Sr$_2$Pd$_2$ZnGa (Ibam) | DFT-r2SCAN | number of 4d electrons per palladium atom in filled states 9.5 | DOS-weighted average of E − E$_F$ over occupied Pd 4d states -3.10 eV | number of 3d electrons per zinc atom in filled states 10 | DOS-weighted average of E − E$_F$ over occupied Zn 3d states -7.36 eV | number of 4s electrons per gallium atom in filled states 1.5 | DOS-weighted average of E − E$_F$ over occupied Ga 4s states -6.14 eV
RbAgH$_2$Cl$_4$ (I222) | r2SCAN+rVV10 | number of 3p electrons per chlorine atom in filled states 5.5 | centre of gravity of the occupied Cl 3p states with respect to the top of the valence band -2.44 eV
PS2 (P21) | r2SCAN+rVV10 | number of 3p electrons per phosphorus atom in filled states 2.9 | number of 3p electrons per sulfur atom in filled states 4.3 | centre of gravity of the occupied S 3p states with respect to the top of the valence band -3.37 eV
BaThN2 (P63/mmc) | DFT-r2SCAN | number of 2p electrons per nitrogen atom in filled states 4.2 | centre of gravity of the occupied N 2p states with respect to the top of the valence band -1.47 eV
Ba$_8$Sr (Cmcm) | DFT-r2SCAN | number of 5p electrons per barium atom in filled states 6.0 | DOS-weighted average of E − E$_F$ over occupied Ba 5p states -14.75 eV
TlInRe$_2$O$_8$ (P$\bar{3}$m1) | DFT-r2SCAN | number of 5p electrons per indium atom in filled states 0.4 | centre of gravity of the occupied In 5p states with respect to the top of the valence band -4.66 eV | number of 5d electrons per rhenium atom in filled states 3.9 | centre of gravity of the occupied Re 5d states with respect to the top of the valence band -5.69 eV | number of 2p electrons per oxygen atom in filled states 4.7 | centre of gravity of the occupied O 2p states with respect to the top of the valence band -3.55 eV
C9H8BrIOSe (P21) | r2SCAN+rVV10 | number of 4p electrons per selenium atom in filled states 3.8 | centre of gravity of the occupied Se 4p states with respect to the top of the valence band -3.03 eV | number of 5p electrons per iodine atom in filled states 4.9 | centre of gravity of the occupied I 5p states with respect to the top of the valence band -2.58 eV | number of 4p electrons per bromine atom in filled states 5.0 | centre of gravity of the occupied Br 4p states with respect to the top of the valence band -3.26 eV
HfCd$_2$In (P4/mmm) | DFT-r2SCAN | number of 5d electrons per hafnium atom in filled states 3.6 | DOS-weighted average of E − E$_F$ over occupied Hf 5d states -1.75 eV | number of 4d electrons per cadmium atom in filled states 9.9 | DOS-weighted average of E − E$_F$ over occupied Cd 4d states -9.21 eV | number of 5s electrons per indium atom in filled states 1.3 | DOS-weighted average of E − E$_F$ over occupied In 5s states -6.05 eV
InSn$_2$S$_3$ (Immm) | DFT-r2SCAN | number of 3p electrons per sulfur atom in filled states 4.6 | DOS-weighted average of E − E$_F$ over occupied S 3p states -3.87 eV
YRh4Ga2 (Pnma) | DFT-r2SCAN | number of 4d electrons per yttrium atom in filled states 1.9 | DOS-weighted average of E − E$_F$ over occupied Y 4d states -2.74 eV | number of 4d electrons per rhodium atom in filled states 8.4 | DOS-weighted average of E − E$_F$ over occupied Rh 4d states -2.28 eV | number of 4s electrons per gallium atom in filled states 1.1 | DOS-weighted average of E − E$_F$ over occupied Ga 4s states -7.17 eV
La$_6$Mg$_{23}$Ge (Fm$\bar{3}$m) | DFT-r2SCAN | number of 4p electrons per germanium atom in filled states 3.0 | DOS-weighted average of E − E$_F$ over occupied Ge 4p states -1.41 eV
Ca$_2$Ir$_2$ZnAl$_3$ (Cm) | DFT-r2SCAN | number of 5d electrons per iridium atom in filled states 8.5 | DOS-weighted average of E − E$_F$ over occupied Ir 5d states -2.73 eV | number of 3d electrons per zinc atom in filled states 10 | DOS-weighted average of E − E$_F$ over occupied Zn 3d states -7.23 eV | number of 3p electrons per aluminum atom in filled states 2.4 | DOS-weighted average of E − E$_F$ over occupied Al 3p states -3.01 eV
Mg2ZrZn9 (R-3m) | DFT-r2SCAN | number of 4d electrons per zirconium atom in filled states 3.8 | DOS-weighted average of E − E$_F$ over occupied Zr 4d states -1.92 eV | number of 3d electrons per zinc atom in filled states 10 | DOS-weighted average of E − E$_F$ over occupied Zn 3d states -7.98 eV
ScHfPt$_4$In$_2$ (P$\bar{6}$m2) | DFT-r2SCAN | number of 3d electrons per scandium atom in filled states 1.7 | DOS-weighted average of E − E$_F$ over occupied Sc 3d states -2.35 eV | number of 5d electrons per hafnium atom in filled states 2.8 | DOS-weighted average of E − E$_F$ over occupied Hf 5d states -2.94 eV | number of 5d electrons per platinum atom in filled states 9.0 | DOS-weighted average of E − E$_F$ over occupied Pt 5d states -3.53 eV
Ag3(AsF6)Cl2 (C2/m) | DFT-r2SCAN | number of 4d electrons per silver atom in filled states 9.9 | centre of gravity of the occupied Ag 4d states with respect to the top of the valence band -1.81 eV | number of 4s electrons per arsenic atom in filled states 0.6 | centre of gravity of the occupied As 4s states with respect to the top of the valence band -11.70 eV | number of 4p electrons per arsenic atom in filled states 0.9 | centre of gravity of the occupied As 4p states with respect to the top of the valence band -7.94 eV
Tl$_2$MgSnO$_6$ (R3) | DFT-r2SCAN | number of 6s electrons per thallium atom in filled states 0.8 | centre of gravity of the occupied Tl 6s states with respect to the top of the valence band -5.04 eV | number of 6p electrons per thallium atom in filled states 0.7 | centre of gravity of the occupied Tl 6p states with respect to the top of the valence band -2.59 eV | number of 5s electrons per tin atom in filled states 0.6 | centre of gravity of the occupied Sn 5s states with respect to the top of the valence band -5.89 eV
Y$_3$Ni$_2$Ge$_7$ (Cmmm) | DFT-r2SCAN | number of 4p electrons per germanium atom in filled states 2.8 | DOS-weighted average of E − E$_F$ over occupied Ge 4p states -3.53 eV
InSn$_2$Bi (I4/mmm) | r2SCAN+rVV10 | number of 5p electrons per tin atom in filled states 2.4 | DOS-weighted average of E − E$_F$ over occupied Sn 5p states -2.77 eV | number of 6s electrons per bismuth atom in filled states 1.7 | DOS-weighted average of E − E$_F$ over occupied Bi 6s states -10.91 eV | number of 6p electrons per bismuth atom in filled states 3.1 | DOS-weighted average of E − E$_F$ over occupied Bi 6p states -2.84 eV
Ta$_6$Mo (C2/m) | DFT-r2SCAN | number of 5d electrons per tantalum atom in filled states 4.0 | DOS-weighted average of E − E$_F$ over occupied Ta 5d states -1.83 eV | number of 4d electrons per molybdenum atom in filled states 5.4 | DOS-weighted average of E − E$_F$ over occupied Mo 4d states -1.98 eV
Ca$_2$CuAs$_2$ (C2/m) | DFT-r2SCAN | number of 3d electrons per copper atom in filled states 9.8 | DOS-weighted average of E − E$_F$ over occupied Cu 3d states -3.86 eV | number of 4s electrons per arsenic atom in filled states 1.7 | DOS-weighted average of E − E$_F$ over occupied As 4s states -11.32 eV | number of 4p electrons per arsenic atom in filled states 4.6 | DOS-weighted average of E − E$_F$ over occupied As 4p states -3.20 eV
SrAu$_2$As$_4$ (Fddd) | r2SCAN+rVV10 | number of 5d electrons per gold atom in filled states 9.7 | DOS-weighted average of E − E$_F$ over occupied Au 5d states -4.60 eV | number of 4s electrons per arsenic atom in filled states 1.7 | DOS-weighted average of E − E$_F$ over occupied As 4s states -11.01 eV | number of 4p electrons per arsenic atom in filled states 3.6 | DOS-weighted average of E − E$_F$ over occupied As 4p states -3.54 eV
GdYAl$_6$ (P$\bar{6}$m2) | DFT-r2SCAN | number of 3p electrons per aluminum atom in filled states 2.1 | DOS-weighted average of E − E$_F$ over occupied Al 3p states -3.17 eV
NaLiNbBr$_6$ (P$\bar{3}$1c) | r2SCAN+rVV10 | number of 4d electrons per niobium atom in filled states 3.6 | number of 4p electrons per bromine atom in filled states 5.4 | centre of gravity of the occupied Br 4p states with respect to the top of the valence band -3.28 eV
Ag$_4$CdSi$_2$S$_7$ (Cc) | DFT-r2SCAN | number of 4d electrons per silver atom in filled states 9.9 | centre of gravity of the occupied Ag 4d states with respect to the top of the valence band -3.02 eV | number of 4d electrons per cadmium atom in filled states 10 | centre of gravity of the occupied Cd 4d states with respect to the top of the valence band -8.53 eV | number of 3p electrons per silicon atom in filled states 2.2 | number of 3p electrons per sulfur atom in filled states 4.8